Relaxed structures from a DFT study of the aqueous cleavage of the Si-H bond of SiH2(GeH3)-H (a cluster model of SiGe) by F⁻ with NH4⁺; 3 further explicit waters, its parts already together

They can include metastable forms and fragments. Learned potentials proposed many of the starting structures.

The reactants' complex (1 F, 1 Ge, 16 H, 1 N, 3 O and 1 Si atoms, singlet), relaxed in B3LYP-D4 in a continuum of water:
23
pbc="F F F"
Ge -1.585 -1.613 -0.921
Si -2.572 -0.326 0.834
H -3.572 0.622 0.278
F 1.457 2.154 -0.302
N 2.122 -0.233 -1.126
O 1.249 1.252 2.121
O -0.938 2.364 -1.328
O 1.606 -1.379 1.435
H -0.852 -0.711 -1.936
H -2.672 -2.399 -1.683
H -0.569 -2.626 -0.357
H -1.542 0.443 1.575
H -3.263 -1.232 1.789
H 3.088 -0.306 -1.46
H 1.486 -0.568 -1.857
H 1.885 0.776 -0.869
H 1.995 -0.812 -0.266
H 0.346 1.424 2.424
H 1.299 1.654 1.206
H -1.093 1.508 -1.754
H -0.027 2.285 -0.935
H 1.412 -0.465 1.767
H 0.742 -1.813 1.367

The products' complex (1 F, 1 Ge, 16 H, 1 N, 3 O and 1 Si atoms, singlet), relaxed in B3LYP-D4 in a continuum of water:
23
pbc="F F F"
Ge -1.335 0.248 -1.367
Si -0.734 -1.709 -0.095
H 2.484 0.485 -3.196
F -2.361 -1.622 0.776
N 2.199 0.423 0.256
O 0.35 1.538 2.084
O 0.932 -1.758 -0.807
O -2.272 0.67 2.164
H -0.462 1.474 -0.99
H -1.076 0.034 -2.884
H -2.807 0.72 -1.244
H -1.143 -3.036 -0.631
H -0.107 -1.6 1.247
H 1.514 0.82 0.944
H 2.413 1.13 -0.454
H 3.065 0.171 0.744
H 1.782 -0.434 -0.21
H 0.649 1.472 3.003
H 1.741 0.469 -3.027
H -0.583 1.207 2.095
H 0.967 -1.825 -1.773
H -2.384 -0.179 1.675
H -2.834 1.303 1.692

An intermediate (1 F, 1 Ge, 16 H, 1 N, 3 O and 1 Si atoms, singlet), relaxed in B3LYP-D4 in a continuum of water:
23
pbc="F F F"
Ge 2.165 -0.323 2.299
Si 1.791 0.877 0.088
H 0.626 1.588 0.679
F 1.445 1.703 -1.511
N -1.461 -1.272 0.82
O -2.381 1.28 0.044
O -0.84 -1.782 -1.883
O -0.962 0.951 -2.314
H 0.942 -1.214 2.752
H 2.395 0.53 3.599
H 3.335 -1.367 2.406
H 3.136 1.508 0.121
H 1.608 -0.439 -0.583
H -2.2 -1.878 1.193
H -1.165 -1.609 -0.128
H -1.823 -0.296 0.699
H -0.662 -1.278 1.467
H -1.917 1.257 -0.827
H -1.962 2.009 0.527
H -0.862 -0.829 -2.138
H 0.078 -2.057 -2.03
H -1.231 1.342 -3.158
H -0.056 1.3 -2.122
